Simulation summary

| formula | symmetry | method | result |
|---|---|---|---|
| Ga2Al2Sb3As | Pmm2 | PET-OMat-S (machine-learned potential) | wavenumber of the lowest-lying optical phonon at the Brillouin zone centre (negative if imaginary) 51.04 1/cm |
| Al2SSeTe | Cm | r²SCAN | wavenumber of the lowest-lying optical phonon at the Brillouin zone centre (negative if imaginary) 59.35 1/cm; mean phonon thermal conductivity κph at a temperature of 300 K 8.834 W/(m·K); isotopically pure lattice thermal conductivity κ_pure at room temperature, averaged over x, y and z 9.236 W/(m·K) |